DFT results

Calculations on a neutral Sb atom on P's site in clean (2×2)-reconstructed InP(111)A surface (1.80 nm² supercell) with HSE06-D3(BJ)//r2SCAN+rVV10 (remark: r2SCAN+rVV10 missed its lab check) yield an energy of segregation from the sixth to the second atomic layer at a fourfold site, negative when favourable of -0.28 eV, a segregation energy from layer 6 to a threefold site in layer 2, negative if favored of -0.57 eV and a segregation energy from the sixth to the fourth atomic layer, negative if favourable of -0.13 eV.